ZnV7O17 [P-1]
functional: r2SCAN+U
remark: the magnetic order is undecided
largest atomic magnetic moment: 0.70 μB
net magnetization: 0.10 T
energy change from FM to the most stable non-FM ordering: 0.0 meV per magnetic atom

Ba3(O2)4 [Cmmm]
functional: r2SCAN+rVV10
largest atomic magnetic moment: 0.54 μB
net magnetization: 0.00 T
energy change from FM to the most stable non-FM ordering: -8 meV per magnetic atom

NiZn15Si16P32 [P2]
functional: r2SCAN
largest atomic magnetic moment: 1.10 μB
net magnetization: 0.00 T
energy change from FM to the most stable non-FM ordering: -9 meV per magnetic atom

Sc2Ti3Si4 [P41212]
functional: r2SCAN
remark: the magnetic order is undecided
largest atomic magnetic moment: 0.16 μB
net magnetization: 0.03 T
magnitude of the spin polarisation P at the Fermi energy: 10 %
energy change from FM to the most stable non-FM ordering: 1 meV per magnetic atom

NiSc8In22TcS48 [R3]
functional: r2SCAN
remark: the magnetic order is undecided
largest atomic magnetic moment: 1.95 μB
net magnetization: 0.00 T
energy change from FM to the most stable non-FM ordering: -45 meV per magnetic atom

MgW5O16 [Pc]
functional: r2SCAN+U
largest atomic magnetic moment: 0.79 μB
net magnetization: 0.00 T
energy change from FM to the most stable non-FM ordering: -6 meV per magnetic atom

Mg4MnNbN6 [C2]
functional: r2SCAN
largest atomic magnetic moment: 2.63 μB
net magnetization: 0.21 T
magnitude of the spin polarisation P at the Fermi energy: 67 %
energy change from FM to the most stable non-FM ordering: 21 meV per magnetic atom

NiAl2GeO6 [P-3m1]
functional: r2SCAN+U
largest atomic magnetic moment: 1.69 μB
net magnetization: 0.00 T
energy change from FM to the most stable non-FM ordering: -3 meV per magnetic atom

Ag11ScRuO4(PO4)3 [P1]
functional: r2SCAN
largest atomic magnetic moment: 1.56 μB
net magnetization: 0.00 T
energy change from FM to the most stable non-FM ordering: -3 meV per magnetic atom

PaTe3 [P21/m]
functional: r2SCAN+rVV10
remark: the magnetic order is undecided
largest atomic magnetic moment: 0.57 μB
net magnetization: 0.00 T
magnitude of the spin polarisation P at the Fermi energy: 0.00 %
energy change from FM to the most stable non-FM ordering: -1 meV per magnetic atom

GdAg18Rh5F36 [P-1]
functional: r2SCAN
remark: the magnetic order is undecided
largest atomic magnetic moment: 6.83 μB
net magnetization: 0.10 T
energy change from FM to the most stable non-FM ordering: 0.0 meV per magnetic atom

InVO2 [C2/m]
functional: r2SCAN
remark: the magnetic order is undecided
largest atomic magnetic moment: 1.40 μB
net magnetization: 0.40 T
magnitude of the spin polarisation P at the Fermi energy: 74 %
energy change from FM to the most stable non-FM ordering: 1 meV per magnetic atom

Mn4AlBi4 [I4/m]
functional: r2SCAN
largest atomic magnetic moment: 3.99 μB
net magnetization: 0.83 T
magnitude of the spin polarisation P at the Fermi energy: 32 %
energy change from FM to the most stable non-FM ordering: 40 meV per magnetic atom

Sc17Ti4Ta4C21 [P-1]
functional: r2SCAN
remark: the magnetic order is undecided
largest atomic magnetic moment: 0.06 μB
net magnetization: 0.06 T
magnitude of the spin polarisation P at the Fermi energy: 99 %

Ru3Al [P63/mmc]
functional: r2SCAN
largest atomic magnetic moment: 0.63 μB
net magnetization: 0.41 T
magnitude of the spin polarisation P at the Fermi energy: 3 %
energy change from FM to the most stable non-FM ordering: 6 meV per magnetic atom

ZnMnO2 [I41/amd]
functional: HSE06
largest atomic magnetic moment: 4.24 μB
net magnetization: 0.00 T
energy change from FM to the most stable non-FM ordering: -56 meV per magnetic atom

Cu2Ti5O12 [P21/c]
functional: r2SCAN+U
largest atomic magnetic moment: 0.67 μB
net magnetization: 0.00 T
energy change from FM to the most stable non-FM ordering: -22 meV per magnetic atom

La15Cu16GaO48 [Cm]
functional: r2SCAN+U
largest atomic magnetic moment: 0.81 μB
net magnetization: 0.00 T

CsMo(SO4)2 [P-3]
functional: r2SCAN+U
remark: the magnetic order is undecided
largest atomic magnetic moment: 1.80 μB
net magnetization: 0.18 T
energy change from FM to the most stable non-FM ordering: 0.0 meV per magnetic atom

Ta3Co20B6 [Fm-3m]
functional: r2SCAN
largest atomic magnetic moment: 1.44 μB
net magnetization: 0.92 T
magnitude of the spin polarisation P at the Fermi energy: 65 %
energy change from FM to the most stable non-FM ordering: 28 meV per magnetic atom

MnNi8Zn3N3 [Pmmm]
functional: r2SCAN
largest atomic magnetic moment: 2.92 μB
net magnetization: 0.00 T
magnitude of the spin polarisation P at the Fermi energy: 0.00 %
energy change from FM to the most stable non-FM ordering: -44 meV per magnetic atom

Nb4CrSi3 [I4/mcm]
functional: r2SCAN
largest atomic magnetic moment: 2.49 μB
net magnetization: 0.00 T
magnitude of the spin polarisation P at the Fermi energy: 0.00 %
energy change from FM to the most stable non-FM ordering: -288 meV per magnetic atom

Mg8TiHg7 [P4mm]
functional: r2SCAN
remark: the magnetic order is undecided
largest atomic magnetic moment: 1.03 μB
net magnetization: 0.04 T
magnitude of the spin polarisation P at the Fermi energy: 9 %
energy change from FM to the most stable non-FM ordering: 0.0 meV per magnetic atom

Sr2Ni2GeP [Cmc21]
functional: r2SCAN
remark: the magnetic order is undecided
largest atomic magnetic moment: 0.20 μB
net magnetization: 0.00 T
magnitude of the spin polarisation P at the Fermi energy: 0.00 %
energy change from FM to the most stable non-FM ordering: -4 meV per magnetic atom